When a surface O atom (bonded to 5 Al; 2.2 Å below the adsorbate-free surface's top heavy atom) beside the adsorbed product of the step Hf(NEtMe)4 → Hf(NEtMe)3* + NEtMe* on bare alpha-Al2O3 (0001) (adsorbate coverage of 0.73 per nm²) is calculated with HSE06 ΔSCF on r²SCAN+rVV10 geometries (remark: its lab check passed, but had no case like this; the product may have lower forms), the core-level O 1s binding energy (from the vacuum level of the adsorbate-free surface, calibrated to one measured line) is 535.40 eV and the core-level O 1s binding-energy shift (relative to the substrate's own line) is 0.16 eV.
We ran DFT (r2SCAN) on the bcc-Mo(110)/B1-TiN(001)/bcc-Mo(110) trilayer with 2 atomic layers of TiN (stacking sequence from the bottom, 7:5:7 surface-cell match, coherency strain at most 2.6%, relative azimuthal rotation of close-packed rows between neighbours 9° then 9°) (remark: an idealized interface) and found that its net Bader charge per area of the lower Mo is 1.0 e/nm², its net Bader charge per area of the TiN is -2.0 e/nm² and its net Bader charge per area of the upper Mo is 1.0 e/nm².
We ran hybrid DFT (HSE06) on Al on Hf's site next to N on O's site in HfO2 [Pca21] (in its lowest form at each charge) (remark: the supercell may bias an open shell's anisotropy; not checked against measurements) and found that its change in formation energy at a hydrostatic volume change of -1.5% (charge +1, Fermi level at the valence band top) is 22 meV, its change in formation energy at a hydrostatic volume change of +1.5% (charge +1, Fermi level at the valence band top) is -41 meV, its change in formation energy at -2% biaxial strain in the (001) plane (charge +1, Fermi level at the valence band top) is -23 meV, its change in formation energy at +2% biaxial strain in the (001) plane (charge +1, Fermi level at the valence band top) is -82 meV, its change in formation energy at -1% strain under uniaxial stress along [100] (charge +1, Fermi level at the valence band top) is -5 meV and its change in formation energy at +1% strain under uniaxial stress along [100] (charge +1, Fermi level at the valence band top) is -8 meV.
We ran PBE0-D3(BJ)//ωB97X-D3(BJ) on the gas-phase dissociative ionization e⁻ + SnCl2(thf) → SnCl(thf)⁺ + Cl + 2 e⁻ (thf: tetrahydrofuran) (remark: not checked against measurements) and found that its thermochemical threshold energy at 0 K is 9.99 eV.